First-principles data

When CoNbTe2 [P3m1] is calculated with r2SCAN + SOC, the valence spin splitting is 89 meV and the conduction spin splitting is 57 meV.